We ran r2SCAN on a (0 0 1) slab of NaLaO4 (space group No. 2) and found that its specific surface energy is 0.37 J m-2.

We ran PBEsol on the (100) surface of Mg2Zr3N5 (space group Immm) and found that its specific surface energy is 1.35 J m-2.

When the (121) surface of Ti3BO (space group Pmn21) is calculated with r2SCAN, the specific surface energy is 2.51 J m-2.

When a (2-1-13) slab of Zr6YLa7N14 (space group No. 148) is calculated with r2SCAN, the specific surface energy is 1.24 J m-2.

When the (111) surface of Ir2Si (space group Pnma) is calculated with r2SCAN, the specific surface energy is 2.39 J m-2.

We ran r2SCAN on a (0001) slab of TiCu2TeS2 (space group No. 164) and found that its specific surface energy is 0.04 J m-2.

We ran r2SCAN+rVV10 on a (1 1 1) slab of Sr3Cl2F4 (space group No. 38) and found that its specific surface energy is 0.52 J m-2.

We ran r2SCAN on the (100) surface of Hf8N5 (space group P-4m2) and found that its specific surface energy is 1.78 J m-2.

When a (1 2 1) slab of AcYO3 (space group No. 62) is calculated with r2SCAN, the specific surface energy is 1.11 J m-2.

We ran r2SCAN+rVV10 on a (1 0 0) slab of Bi2Ba4Te (space group No. 122) (remark: may be polar) and found that its specific surface energy is 0.70 J m-2.

We ran r2SCAN on a (1 0 1) slab of AlCd2AgS4 (space group No. 121) (remark: may be polar) and found that its specific surface energy is 0.69 J m-2.

We ran r2SCAN on a (1 1 2) slab of Co2MnNb (space group No. 44) and found that its specific surface energy is 2.29 J m-2.

When a (10-12) slab of La2KTe3 (space group No. 164) is calculated with r2SCAN+rVV10, the specific surface energy is 0.46 J m-2.

When a (4 1 0) slab of Y2BaO4 (space group No. 62) is calculated with r2SCAN, the specific surface energy is 1.21 J m-2.

When a (0001) slab of WZnN2 (space group No. 194) is calculated with r2SCAN, the specific surface energy is 1.69 J m-2.

We ran r2SCAN+rVV10 on the (331) surface of Cd2Re2O7 (space group Fd-3m) and found that its specific surface energy is 1.33 J m-2.

When a (1 0 2) slab of Mo3Ta2Mg2N8 (space group No. 63) is calculated with r2SCAN, the specific surface energy is 2.26 J m-2.

We ran r2SCAN on a (0 3 1) slab of FeCo2N3 (space group No. 44) and found that its specific surface energy is 1.44 J m-2.

When a (2 1 2) slab of Zn11Li13N12 (space group No. 1) is calculated with PBEsol, the specific surface energy is 0.89 J m-2.

We ran r2SCAN on the (001) surface of Ga3AlSbAs3 (space group Pmm2) and found that its specific surface energy is 0.89 J m-2.

We ran PBEsol on the (105) surface of LaRh2B2 (space group I4/mmm) and found that its specific surface energy is 1.81 J m-2.

We ran r2SCAN+rVV10 on a (2 0 1) slab of GaLiSe2 (space group No. 92) (remark: may be polar) and found that its specific surface energy is 0.53 J m-2.

We ran r2SCAN on a (0 0 1) slab of Tl2Cd3ZnO10B2 (space group No. 55) and found that its specific surface energy is 0.65 J m-2.

When a (10-12) slab of Mg4Sb2O9 (space group No. 165) is calculated with r2SCAN, the specific surface energy is 1.36 J m-2.

When a (1 0 0) slab of La4Si4O13 (space group No. 2) is calculated with r2SCAN, the specific surface energy is 0.84 J m-2.

We ran r2SCAN on the (001) surface of Mg2Pt4Ge (space group P4/mmm) and found that its specific surface energy is 1.10 J m-2.

We ran r2SCAN on the (101) surface of Ga27As25N2 (space group P1) (remark: may be polar) and found that its specific surface energy is 0.85 J m-2.

When a (0001) slab of La4SeSI4 (space group No. 166) is calculated with optB86b-vdW, the specific surface energy is 0.13 J m-2.

We ran r2SCAN on a (1 1 3) slab of AlZnLiSb2 (space group No. 115) and found that its specific surface energy is 0.54 J m-2.

We ran r2SCAN on a (0 0 1) slab of Mo3Ta3N4 (space group No. 99) and found that its specific surface energy is 1.36 J m-2.

We ran r2SCAN on a (1 1 1) slab of V2MgO6 (space group No. 12) and found that its specific surface energy is 0.57 J m-2.

We ran r2SCAN on a (1 2 1) slab of orthorhombic perovskite VCaO3 and found that its specific surface energy is 1.10 J m-2.